{"compound": "Mo2SSe3", "space_group": "P3m1", "system": "+2% biaxial strain in the (0001) plane, other dimensions held", "method": "PBE+D3(BJ)", "calculated minimum direct band gap [eV]": 1.005}
{"compound": "RbLuSe₂", "space_group": "R-3m, no. 166", "system": "-1.5% uniaxial strain along [0001]", "method": "SevenNet-0+D3(BJ) (machine-learned potential)", "frequency of the lowest Γ-point optical mode (negative values denote imaginary frequencies) [cm^-1]": 68.17}
{"compound": "MgZn₂Se₃", "space_group": "P3m1, no. 156", "method": "MACE-MPA-0 (machine-learned potential)", "G_VRH [GPa]": 22.05, "Hill-averaged Young's modulus [GPa]": 58.09, "elastic stiffness constant C11 [GPa]": 84.68, "elastic stiffness constant C12 [GPa]": 41.35, "elastic stiffness constant C13 [GPa]": 31.48, "elastic stiffness constant C33 [GPa]": 99.02}
{"compound": "TaNb2AsO10", "space_group": "Pm", "system": "at 16 GPa", "method": "DFT (PBEsol)", "electron effective mass m* [m_0]": 0.76}
{"compound": "MnFePtNi", "space_group": "P4mm", "method": "DFT (PBEsol)", "cell length a [Å]": 2.685, "c lattice constant [Å]": 6.983, "D_calc [g/cm^3]": 12.02, "average nearest-neighbour interatomic distance [Å]": 2.527, "distance from nickel to the closest atom in its first coordination shell [Å]": 2.476, "longest Ni bond length in the first coordination shell [Å]": 2.685}
{"compound": "V4O", "space_group": "Pm-3m", "system": "on the lattice of V4N", "method": "DFT (PBE)", "average nearest-neighbour interatomic distance [Å]": 2.132, "average O-site bond length (6 nearest neighbors) [Å]": 1.969}
{"compound": "Sc3Al2InN6", "space_group": "C2/m", "system": "-1.5% biaxial strain in the (001) plane", "method": "SevenNet-0 (machine-learned potential)", "strain energy Es [meV per atom]": 6.466, "mean in-plane stress (negative in compression) [GPa]": -6.511}
{"compound": "MgPbO₂", "system": "two-dimensional crystal, +1% biaxial strain in its plane", "method": "DFT (PBEsol)", "average nearest-neighbour interatomic distance [Å]": 2.145, "separation of the outermost nuclei along the surface normal [Å]": 10.62, "distance from oxygen to the closest atom in its first coordination shell [Å]": 2.006, "longest O bond length in the first coordination shell [Å]": 2.327}